clean Ru(0001) surface, surface Ru atom (bonded to H and 9 Ru; level with the adsorbate-free surface's top heavy atom; one of 2 alike) beside reacted SiH2(NEt2)2 (split into C8H20N2Si (on Ru) and 2 × H (on Ru)), areal coverage of 0.63 per square nanometer by r2SCAN ΔSCF on r2SCAN+rVV10 geometries (remark: its lab check passed, but had no case like this; other products may be lower) => core-level Ru 3d5/2 binding energy (from the Fermi level, calibrated to one measured line) 279.62 eV, core-level Ru 3d5/2 binding-energy shift (relative to the substrate's own line) -0.37 eV, initial-state part of the Ru 3d5/2 shift (relative to the substrate's own line) -0.28 eV, final-state (screening) part of the Ru 3d5/2 shift (relative to the substrate's own line) -0.09 eV